formula  space group  system  functional  remark  result  expt.
Cu₂GeSSe₂(100) surface  Imm2, #44  11.7 Å film  r²SCAN  -  E_vac − EF 5.30 eV  -
Cu₂O₃  Fdd2, #43  substitutional Zn on the Cu site (Zn_Cu), 1 in 12  GGA-PBEsol  -  substitution energy -0.79 eV  -
GaZnHf₄N₂  P-6m2, #187  substitutional Hg on the Zn site (Hg_Zn), 1 in 4  r²SCAN  -  N(E) within ~0.4 eV of EF 0.291 states/eV per atom  -
BiHgAs(11-20) surface  P3m1, #156  6.1 Å film  r²SCAN+SOC  -  electron affinity 3.93 eV  -
Pd₆YCa  P-6m2, #187  neutral H interstitial (Hᵢ), 24-atom cell, from the pure elements  HSE  doubtful: it includes the strain energy of another functional's geometry  defect formation enthalpy ΔHf -0.62 eV  -
Al₈Ir₄V₃  Pm-3m, #221  neutral Ir vacancy (Vac_Ir) (14-fold site), 30-atom cell, from the pure elements  PET-OMat-S (machine-learned potential)  -  defect formation enthalpy ΔHf 3.02 eV  -
Ga₅RuHf  P4/mmm, #123  -  HSE  -  N(E) within ~0.4 eV of EF 0.284 states/eV per atom  -
T′-phase CuLa₂O₄  -  -  vdW-DF2  doubtful: a missing or small moment may come from starting with too little spin, or none  N(E) within ~0.4 eV of EF 0.314 states/eV per atom  -
CsOsF6  R-3m  -  HSE  -  magnetization M 0.38 μB per atom  -
Ga₂Te₄Se  C2/m, #12  -  DFT-LDA  doubtful: the cell and its end members may not have kept one structure  energy relative to the composition-weighted average of Ga₂Se₅ and Ga₂Te₅ in their C2/m forms 47.28 meV/atom  -
RbCsC₂O₂  Cmcm, #63  -  HSE  doubtful: the cell and its end members may not have kept one structure  energy relative to the composition-weighted average of CsCO and RbCO in their I4/mmm forms 6.171 meV/atom  -
Y₄Ge₂N  I4/mmm, #139  -  SevenNet-0 (machine-learned potential)  -  elastic tensor component C44 22.10 GPa; polycrystalline Poisson's ratio ν (Hill average) 0.335; longitudinal wave velocity of the polycrystalline aggregate 4.939 km s⁻¹; shear sound speed (polycrystalline) 2.458 km s⁻¹; Debye temperature from elastic constants 289.8 K  -
PdCa₂H₄(100) surface  I4/mmm, #139  8.8 Å film  HSE  doubtful  E_vac − EF 3.41 eV  -
CdK₂Cs₂P₂(11-20) surface  R-3m, #166  5.8 Å film  HSE  -  electron affinity 1.30 eV  -
Al₅AsP₃Sb  Cm, #8  -  GGA-PBEsol  -  hole effective mass (harmonic mean over directions) 0.340 m_0; GH 40.23 GPa; Hill Young's modulus EH 102.5 GPa; max. Γ phonon freq. (computed cell) 430.6 cm-1; energy relative to the composition-weighted average of Al₅As₄Sb and Al₅P₄Sb in their Imm2 forms 2.239 meV/atom; polycrystalline Poisson's ratio ν (Hill average) 0.274  -
ZnPt₉Sc₂  P4/mmm, #123  neutral Pt vacancy (V_Pt) (site 2 of 4), 24-atom cell  HSE  -  N(E) within ~0.4 eV of EF 0.522 states/eV per atom  -
Ag₃CdCa₄  Im-3m, #229  -  PET-OMat-S (machine-learned potential)  -  E_f -0.32 eV per atom  -
Sr2ScBiO6  R-3  -  r²SCAN  -  CBM effective mass 0.62 m_0  -
BiAlNi₂Ti₂(110) surface  I-42d, #122  6.2 Å film  GGA-PBEsol  -  E_vac − EF 4.16 eV  -
Ba2CuWO6  I4/mmm  -  HSE  doubtful: a hybrid seldom loses a moment, so this one has probably kept a false state from its start  theoretical widest DOS gap near the Fermi level EF 2.039 eV; theoretical electronic gap between occupied and empty levels 0.000 eV; largest single-site spin moment (m_max) 0.000 μB  -
CdPd₅P  P4/mmm, #123  -  HSE  -  N(E) within ~0.4 eV of EF 0.257 states/eV per atom  -
Zr3MoRh2  P-3m1  Pd substituting for Rh (site 1 of 3), 1 in 12  TM  doubtful: it includes the strain energy of another functional's geometry  substitution energy 0.54 eV  -
Ga₄Se₃Te₃(010) surface  Cm, #8  8.1 Å film  rMS-RPBEl  -  ionization potential 5.49 eV  -
CaSrBa₂(110) surface  P4mm, #99  13.5 Å film  GGA-PBEsol  -  N(E) within ~0.2 eV of EF 1.447 states/eV per atom  -
ZrSi₂  P2₁/m, #11  -  r²SCAN  -  unit cell dimension a 3.688 angstrom; length of lattice vector b 3.667 angstrom; unit-cell edge length c 7.657 angstrom; density 4.870 g/cm3; avg. NN distance rNN 2.571 angstrom; average distance from Si to its 8 nearest neighbors 2.708 angstrom  ZrSi2 (C49, Cmcm): density = 4.878 g/cm³ (X-ray)
AgCuIn2Sn2S8  Imm2  neutral S vacancy (next to 1 Cu, 2 In and 1 Sn), 28-atom cell, from the pure elements  MACE-MPA-0 (machine-learned potential)  -  defect formation enthalpy ΔHf 1.58 eV  -
InSeF  C2/m, #12  two-dimensional structure, 1 layer  rev-vdW-DF2  -  ionization potential 6.36 eV  -
Zn₄Ca₂GeSi₃  C222, #21  -  r²SCAN+D3(BJ)  -  N(E) within ~0.4 eV of EF 0.164 states/eV per atom  -
beta-Ni₄Mo  -  -  DFT-LDA  -  N(E) within ~0.4 eV of EF 1.075 states/eV per atom  -
Ga₂PdRhLa  P4/nmm, #129  -  PET-OMat-S (machine-learned potential)  without LO-TO splitting  highest-frequency Γ mode without LO–TO splitting 235 cm-1  -
GaZn₂Ti₃(110) surface  P4/mmm, #123  4.0 Å film  HSE  -  E_vac − EF 3.84 eV  -
RaF2  Fm-3m  (110) surface, 6.7 Å film  HSEsol  -  ionization potential 7.43 eV  -